First-principles data

Compound	Space group	Functional	Result	experiment
LaAu5Ga3	Cmcm	r2SCAN	volume 20.2 Å³ per atom	-
Sr2HfS4 (strontium hafnium sulfide)	Pbam	r2SCAN+rVV10	shear modulus 33.0 GPa; Young's modulus 83.7 GPa; Poisson ratio 0.27; density 4.64 g/cm³; hydrostatic bulk modulus 59.9 GPa; universal anisotropy index 0.32	-
Sr4CoSbO8	Cmmm	r2SCAN+U	mean Bader basin volume (Sr) 16.7 Å³; mean Bader basin volume (Co) 7.4 Å³; mean Bader basin volume (Sb) 8.4 Å³; mean Bader basin volume (O) 14.3 Å³	-
Pb5S2I6	C2/m	r2SCAN+rVV10 shifted to the HSE06 gap	refractive index at long wavelengths 2.66; electronic permittivity 7.06; refractive index at 589 nm 2.92; birefringence at long wavelengths 0.110; birefringence at 589 nm 0.142; onset of direct absorption at 1 per μm 2.83 eV	-
intermetallic Sc2Hf5Zr5	C2/m	r2SCAN	unscreened plasma energy of free electrons 3.69 eV; least unscreened plasma energy over polarisations 3.38 eV; lowest plasmon 16.15 eV; plasmonic quality −ε1/ε2 at 633 nm 0.36; sunlight absorbed by an opaque piece 38 %; daylight through a 10 nm film 30 %	-
Zr2TiN3 (zirconium titanium nitride)	Immm	r2SCAN	absorption of a small sphere in water (400 to 700 nm) 54 μm²/μm³; absorption of a small sphere in water (700 to 1350 nm) 1.5 μm²/μm³	-
CrSi2 (chromium disilicide)	Fddd	HSE06	computed band gap 0.71 eV	CrSi2 (C40, P6222): band gap 0.35 eV (single crystal)
C11H11F5O3S	P-1	r2SCAN+rVV10 shifted to the HSE06 gap	refractive index at long wavelengths 1.78; electronic permittivity 3.17; refractive index at 589 nm 1.88; birefringence at long wavelengths 0.587; birefringence at 589 nm 0.795; onset of direct absorption at 1 per μm 3.36 eV	-